Computed values

Q: What does PBEsol (partly with r²SCAN force constants) + T-matrix and Boltzmann transport give for Pt substituting for Si (PtSi) in 4H-SiC in P6_3mc, hexagonal (4H phase, 1×10²⁰ cm⁻³ defects on Si h sites, charge state +2, without free-carrier scattering) (remark: the same calculation in r2SCAN missed its lab check on dopants that give free carriers; the defect's scattering is probably a little low; from a small supercell, whose images affect the defect strongly)?
A: The mean inverse phonon lifetime at 2 THz from defect-induced force-constant changes alone is 0.11 ns⁻¹, the mean inverse phonon lifetime at 3 THz from defect-induced force-constant changes alone is 0.59 ns⁻¹, the mean inverse phonon lifetime at 4 THz from defect-induced force-constant changes alone is 2.0 ns⁻¹, the mean inverse phonon lifetime at 6 THz from defect-induced force-constant changes alone is 22 ns⁻¹, the mean inverse phonon lifetime at 8 THz from defect-induced force-constant changes alone is 120 ns⁻¹ and the mean inverse phonon lifetime at 12 THz from defect-induced force-constant changes alone is 71 ns⁻¹.